Simulation summary

| compound | space group | functional | result |
|---|---|---|---|
| CsY(BH4)4 | I41/a | r2SCAN meta-GGA | principal EFG component V_zz at the Cs site -2.77 ×10²¹ V/m²; asymmetry parameter η of the Cs EFG tensor 0.00; Cs NQCC (absolute value) 0.230 MHz; position of the highest-frequency peak in the cesium NQR spectrum 0.049 MHz; principal EFG component V_zz at the Y site 2.12 ×10²¹ V/m²; asymmetry parameter η of the Y EFG tensor 0.00 |
| Cs2Cu3SnF12 | P21/c | r²SCAN shifted to the HSE06 gap | n(589 nm) for E ⊥ bc 1.44; RI at 589 nm (along c) 1.50; index of refraction for b-polarized light (589 nm) 1.51 |
| Na4FeO4 | P-1 | r²SCAN shifted to the HSE06 gap | refractive index n for 589 nm light polarised at 6° to the c axis 1.73; refractive index at 589 nm in a direction 32° from the b axis 1.97; real part of the refractive index at 589 nm with the electric field 48° off the a axis 2.06 |
| SrCoRhP2 | I-4m2 | r2SCAN meta-GGA | compression modulus 85 GPa |
| monoclinic SrRuF5 (strontium ruthenium fluoride) | C2/c | r2SCAN meta-GGA | electron band mass 35.00 m₀ |
| FeAl2(PO4)3 | P1 | r²SCAN+U | average volume of iron atoms by Bader partitioning 9.9 Å3; average volume of aluminum atoms by Bader partitioning 3.5 Å3; average volume of phosphorus atoms by Bader partitioning 2.7 Å3; average volume of oxygen atoms by Bader partitioning 19.2 Å3 |
| monoclinic C14H12O4S | Cc | r²SCAN+rVV10 | energy separation between the two highest valence bands 0.00 eV |
| monoclinic intermetallic Sr2AuZn2 | C2/m | r2SCAN meta-GGA | mean atomic volume 27.5 Å³/atom |
| tetragonal InCu2Bi2O4S2 | I4/mmm | r²SCAN+rVV10 | spectral reflectance R(λ) at 450 nm 20 %; spectral reflectance R(λ) at 550 nm 25 %; spectral reflectance R(λ) at 633 nm 21 %; spectral reflectance R(λ) at 650 nm 20 % |
| Cu6AuSi | Amm2 | r2SCAN meta-GGA | formation energy -0.01 eV atom⁻¹ |
| monoclinic Na2In3Ge (sodium indium germanide) | Cm | r2SCAN meta-GGA | minimum In–Ge interatomic distance 2.69 Å; minimum Na–Ge interatomic distance 3.24 Å; minimum Na–In interatomic distance 3.25 Å |
| monoclinic intermetallic MgCoZn12 | C2/m | r2SCAN meta-GGA | bandwidth of hyperbolic dispersion 0.00 eV; mean imaginary part of the interband dielectric function from 800 to 2500 nm 46 |